DFT results

TiMoS4 (space group P-6m2), As substituting for S (next to 3 Ti), 1 in 16 by LDA → density of states within about 0.4 eV of the Fermi level 0.333 states/eV per atom
FePt2Ag (space group C2/m) by WC → density of states within about 0.4 eV of the Fermi level 0.787 states/eV per atom, spin polarisation near the Fermi level -57.14 %, largest spin moment on one atom 3.322 μB
ordered W0.75Mo0.25Si2 (space group Pmmm), In-for-Si substitution (In_{Si}) (next to 5 Si and 5 W), 1 of 16 replaced by rev-vdW-DF2 → density of states within about 0.4 eV of the Fermi level 0.194 states/eV per atom
NbTi3Si4 (space group Pmmm), neutral Si vacancy (site 2 of 2), under -1.2% of biaxial strain in the (001) plane (on the ordered crystal's own axes), 32-atom cell by GGA-PBEsol → density of states within about 0.4 eV of the Fermi level 0.637 states/eV per atom